Compound, Space group, Method, Result
RbKTeO3, P-3, r2SCAN, mean Bader basin volume (Rb) 26.7 Å³; mean Bader basin volume (K) 19.5 Å³; mean Bader basin volume (Te) 24.3 Å³; mean Bader basin volume (O) 19.1 Å³
O7P2PtSr, "Imma, no. 74", r2SCAN, energy above hull 3 meV/atom; cohesive energy 5.43 eV/atom; density 5.03 g/cm³; formation energy with spin-orbit coupling -2.325 eV/atom
Ca2CuGe3Pt4, "P-4m2, no. 115", r2SCAN, field gradient Vzz (Ca) 1.09 ×10²¹ V/m²; field gradient's asymmetry (Ca) 0.08; quadrupole coupling size (Ca) 1.08 MHz; highest NQR line (Ca) 0.231 MHz; field gradient Vzz (Cu) -0.17 ×10²¹ V/m²; field gradient's asymmetry (Cu) 0.00
Al4NiPt3Sr2, "P-4m2, no. 115", r2SCAN, volume 19.3 Å³/atom
O16Rh3Sr8Ta, "I-4, no. 82", r2SCAN, magnetisation 0.049 T; spin polarisation at Fermi level -63 %
orthorhombic cobalt diselenide, -, r2SCAN, field gradient Vzz (Co) 2.06 ×10²¹ V/m²; field gradient's asymmetry (Co) 0.71; quadrupole coupling size (Co) 21.0 MHz; highest NQR line (Co) 4.25 MHz; field gradient Vzz (Se) 32.7 ×10²¹ V/m²; field gradient's asymmetry (Se) 0.29
skutterudite As12Os4Pr, -, r2SCAN, permittivity at 633 nm (ε1) 17; permittivity at 633 nm (ε2) 13
Ca2ErO6Ru, "P21/c, no. 14", r2SCAN, field gradient Vzz (Ca) -2.52 ×10²¹ V/m²; field gradient's asymmetry (Ca) 0.48; quadrupole coupling size (Ca) 2.49 MHz; highest NQR line (Ca) 0.520 MHz; field gradient Vzz (Ru) -1.24 ×10²¹ V/m²; field gradient's asymmetry (Ru) 0.80
Ga2NiRuY, "I-4m2, no. 119", r2SCAN, nearest neighbours (Ni–Ga) 2.40 Å; nearest neighbours (Ru–Ga) 2.40 Å; nearest neighbours (Y–Ga) 3.18 Å
PtSn4-type IrSn4, -, r2SCAN, interband ε2 (0.5 eV) 40; interband ε2 (0.75 eV) 48; interband ε2 (1 eV) 36; interband ε2 (1.25 eV) 30; interband ε2 (1.5 eV) 32; interband ε2 (2 eV) 27
B4O12Sc3Y, "P-1, no. 2", r2SCAN, elastic constant (C24) 39.9 GPa; elastic constant (C25) -4.7 GPa; elastic constant (C26) -4.7 GPa; elastic constant (C34) 29.3 GPa; elastic constant (C35) 7.8 GPa; elastic constant (C36) -2.4 GPa
CdCs2O2, "C2/m, no. 12", r²SCAN+rVV10 shifted to the HSE06 gap, refractive index at 589 nm (along b) 1.81; refractive index at 589 nm (at 29° from a) 1.91; refractive index at 589 nm (at 59° from c) 2.08